Calculated properties

* AuCuAl₂O₄ (#187), pressure: 4 GPa: PET-OMAD-S (machine-learned potential) volume 10.3 Å3/atom
* ScGaO₃ (#167): DFT-PBEsol computed minimum direct band gap 3.865 eV
* ZnY₃C (#221): DFT-PBEsol lowest ω_opt(Γ) (< 0 if imaginary) 73.36 1/cm
* half-Heusler ErPdBi: DFT-r2SCAN maximum site-projected spin moment 2.879 μ_B
* ordered GaP₀.₅As₀.₂₅Sb₀.₂₅ (#111): DFT-HSE06 computed minimum direct band gap 1.036 eV
* Nb3CoIr2Al6 (Cmmm): OFR2 ΔEf -0.59 eV/atom
* Ta₄Cr₃ (#191): r2SCAN+rVV10 near-Fermi-level density of states (DOS, window half-width ≈ 0.2 eV) 0.693 states/eV per atom
* CoCuIn2 (Imm2): DFT-HSE06 (remark: doubtful: the cell isn't fully relaxed) net magnetization 0.48 Bohr magnetons per atom
* Co3Zn (P4/mmm): SCAN net magnetization 1.28 Bohr magnetons per atom
* Rb₂ZnCl₄ (#139): DFT-PBEsol computed bandgap energy 3.27 eV
* CdZnPbO₄ (#74): DFT-PBEsol computed bandgap energy 0.00 eV
* Rb₂SnF₂Cl₄ (#12): r2SCAN+SOC ΔEf -2.15 eV/atom
* ScZr₃ (#123): DFT-r2SCAN volume 23.7 Å3/atom
* Ni4N (Pm-3m), +2.4% biaxial strain in the (001) plane: DFT-PBEsol net magnetization 0.30 Bohr magnetons per atom
* ZrSi₂N₄ (#160), constrained to the ZrGe₂N₄ lattice: HSEsol computed bandgap energy 2.82 eV
* ordered Al₀.₂₅Ga₀.₇₅P₀.₂₅As₀.₂₅Sb₀.₅ (#6): DFT-PBEsol VRH shear modulus G 35.47 GPa, Young's modulus E in the Hill approximation 89.38 GPa, Γ-point frequency of the computational cell's topmost phonon branch 378.7 1/cm, Ga₄PAsSb₂–Al₄PAsSb₂ mixing energy (Amm2 endmembers as reference) 2.534 meV/atom, Poisson's ratio (Voigt–Reuss–Hill average) 0.260, HV (empirical estimate) 5.357 GPa